Calculated properties

| crystal | symmetry | case | theory | mean outward shift of the defect site's first shell of neighbours [Å] | largest shift of a host atom [Å] |
|---|---|---|---|---|---|
| 2H-MoS2 | P63/mmc | neutral Mo vacancy, 24-atom cell | PBE+D3(BJ) | -0.017 | 0.028 |